DFT results

[r2SCAN meta-GGA] Ir0.75Ni0.25Ge (Pnma), random alloy: ΔH_mix = -22.4 meV/atom, regular-solution interaction parameter = -0.239 eV per shared site, crystal density = 12.74 g/cc, relative volume deviation from Vegard's law = 0.4 %
[r2SCAN+rVV10 with HSE06 band edges] CuPt-ordered In2AsP, substitutional O impurity at the As site (O_As): (+/0) level relative to the valence band maximum = 0.82 eV, (+/0) level's depth below the conduction band minimum = 0.01 eV
[r2SCAN meta-GGA] β-AuTi3 (Pm-3n), (100) surface plane, Ti2Au-terminated, with Ti beneath and, on the other side, Ti-terminated, with Ti2Au beneath: average surface formation energy = 2.19 J/m^2, average isotropic surface stress (positive = tensile) = 2.0 N/m
[r2SCAN+U] FeMg2TeO6 (P1), (001) surface plane, Mg-terminated, with 3 O and Te beneath and, on the other side, Fe-terminated, with 3 O beneath: average surface formation energy = 0.78 J/m^2, average isotropic surface stress (positive = tensile) = -1.7 N/m
[r2SCAN+rVV10 with HSE06 band edges] InCdPSe (R3m), Cd-site vacancy (V_Cd), at the defect's most favorable μ limit (remark: further charges may be stable): E_f(q = +2, EF = E_VBM) = 2.45 eV, E_f(q = +1, EF = E_VBM) = 2.53 eV, E_f(q = 0, EF = E_VBM) = 2.66 eV, E_f(q = -1, EF = E_VBM) = 2.66 eV, E_f(q = -2, EF = E_VBM) = 3.60 eV
[r2SCAN meta-GGA] Ti2Al0.75Sn0.25C (P63/mmc), random alloy: ΔH_mix = -18.7 meV/atom, regular-solution interaction parameter = -0.399 eV per shared site, crystal density = 4.65 g/cc, relative volume deviation from Vegard's law = -0.2 %
[r2SCAN meta-GGA] MgNb2O4 (Pbcm), (011) surface, ending in 2 O over MgNb: workfunction = 3.98 eV
[r2SCAN meta-GGA] V2CuSrO7 (Pnma), (101) surface plane, terminated by 2 O, with Cu (out of CuV), V (out of CuV), 2 O and 2 O beneath, from the bulk band edges: conduction band minimum below the vacuum level = 6.26 eV
[r2SCAN+rVV10 with HSE06 band edges] YAuS2 (R-3m), interstitial H, in the growth that favours it most (remark: further charges may be stable): formation energy ΔEf with the Fermi level at the center of the bandgap = 1.59 eV
[HSE06 hybrid DFT] orthorhombic SiAs2 (Pbam), Sn on As's site, site 4h at 0.1 0.61 0.5 (remark: further charges may be stable): (0/-) level relative to the valence band maximum = 0.56 eV, (0/-) level's depth below the conduction band minimum = 0.94 eV
[r2SCAN meta-GGA] Ni6Nb7 (R-3m), (0001) surface plane, Nb-terminated, with Nb and Nb beneath: workfunction = 4.24 eV
[r2SCAN with HSE06 band edges] CdHgO2 (C2/m), O self-interstitial (O_i), Δμ from equilibrium with the host's decomposition products (remark: The perfect crystal gains by a distortion that a defect or a carrier set off in the larger supercell, so it is probably unstable at 0 K, and these numbers are for the undistorted form): formation energy ΔEf with the Fermi level at the center of the bandgap = 2.34 eV
[r2SCAN with HSE06 band edges] ZnSrF4 (I41/a), Sr-site vacancy (V_Sr), at the defect's most favorable μ limit: formation energy ΔEf with the Fermi level at the center of the bandgap = -0.90 eV
[r2SCAN meta-GGA] kagome iron monostannide, Ru in dilute solid solution (remark: it replaces Fe; with a chemical potential of 0.0 eV for the replaced atom): impurity solution energy relative to its pure element = -0.39 eV
[r2SCAN meta-GGA] SrGd1.75Y0.25O4 (Pnma), randomly mixed alloy: formation energy from the elements = -3.52 eV atom⁻¹
[r2SCAN+rVV10 with HSE06 band edges] Mo2Se3S (P3m1), interstitial H (H_i) (remark: further charges may be stable): (+/-) level relative to the valence band maximum = 1.05 eV, (+/-) level's depth below the conduction band minimum = 0.16 eV